First-principles data

intermetallic CoNiIr2 [C2/m] was studied in r2SCAN meta-GGA, where its ε″ (interband, 0.5 eV) equals 105, its ε″ (interband, 0.75 eV) equals 87, its ε″ (interband, 1 eV) equals 58, its ε″ (interband, 1.25 eV) equals 47, its ε″ (interband, 1.5 eV) equals 41 and its ε″ (interband, 2 eV) equals 26.
Within r2SCAN meta-GGA, intermetallic Pd5AuAl3 [P63/mcm] is found to have an ε″ (interband, 0.5 eV) of 63, an ε″ (interband, 0.75 eV) of 37, an ε″ (interband, 1 eV) of 35, an ε″ (interband, 1.25 eV) of 31, an ε″ (interband, 1.5 eV) of 17 and an ε″ (interband, 2 eV) of 9.7.
intermetallic LaYAg3 [Cmcm] was studied in r2SCAN meta-GGA, where its ε″ (interband, 0.5 eV) equals 82, its ε″ (interband, 0.75 eV) equals 56, its ε″ (interband, 1 eV) equals 48, its ε″ (interband, 1.25 eV) equals 29, its ε″ (interband, 1.5 eV) equals 15 and its ε″ (interband, 2 eV) equals 11.
Within r2SCAN meta-GGA, calcium silver nitride (Ca19Ag8N7) [Fm-3m] is found to have an ε″ (interband, 0.5 eV) of 27, an ε″ (interband, 0.75 eV) of 9.8, an ε″ (interband, 1 eV) of 6.2, an ε″ (interband, 1.25 eV) of 6.2, an ε″ (interband, 1.5 eV) of 5.5 and an ε″ (interband, 2 eV) of 13.
intermetallic Sr2Pt2Al [C2/c] was studied in r2SCAN meta-GGA, where its ε″ (interband, 3 eV) equals 6.7 and its ε″ (interband, 5 eV) equals 5.1.
Within r2SCAN meta-GGA, intermetallic Ca3Au3Zn8 [Immm] is found to have an ε″ (interband, 3 eV) of 8.6 and an ε″ (interband, 5 eV) of 4.7.
WMoRh2 [Pmm2] was studied in r2SCAN meta-GGA, where its ε″ (interband, 0.5 eV) equals 37, its ε″ (interband, 0.75 eV) equals 33, its ε″ (interband, 1 eV) equals 32, its ε″ (interband, 1.25 eV) equals 33, its ε″ (interband, 1.5 eV) equals 34 and its ε″ (interband, 2 eV) equals 29.
intermetallic Zr3Ni2PtZn3 [P-62m] was studied in r2SCAN meta-GGA, where its ε″ (interband, 0.5 eV) equals 108, its ε″ (interband, 0.75 eV) equals 40, its ε″ (interband, 1 eV) equals 23, its ε″ (interband, 1.25 eV) equals 20, its ε″ (interband, 1.5 eV) equals 14 and its ε″ (interband, 2 eV) equals 29.